{"compound": "N2* → 2 N* on O-precovered Rh(111) (9.9 O/nm²)", "system": "1.01 nm² cell", "method": "rev-vdW-DF2", "remark": "this method missed its lab check on clean surfaces' barriers; the layer rearranges into a higher form than its reference, and a lower one may exist; the barrier may be too high, as the path starts above the reactants' lowest state; the search may have missed a lower arrangement of the layer", "ETS − E(separately adsorbed products) [eV]": 1.35}
{"compound": "HfO2, tetragonal, S.G. P42/nmc, cation sites 6.25% Gd and 6.25% Nb", "system": "stress-free, one quasi-random Hf28Gd2Nb2O64 cell", "method": "r²SCAN", "remark": "not checked against measurements; the tetragonal cell is distorted, and is tetragonal only on average", "shortest lattice parameter of the pseudocubic cell [Å]": 5.085, "bpc (apc ≤ bpc ≤ cpc) [Å]": 5.099, "largest of the three pseudocubic cell lengths [Å]": 5.214}